| Compound | Symmetry | Functional | Remark | Result |
|---|---|---|---|---|
| Y₃Ni₂Zn | P4/mmm | PBEsol | - | density of states within about 0.2 eV of the Fermi energy 0.729 states/eV per atom; G_Hill 33.95 GPa; VRH Young's modulus 89.66 GPa; single-crystal elastic constant C11 126.5 GPa; single-crystal elastic constant C12 69.43 GPa; single-crystal elastic constant C13 60.55 GPa |
| Ta₅VCrGa | Pmm2 | r²SCAN | doubtful | heat of formation -0.05 eV per atom |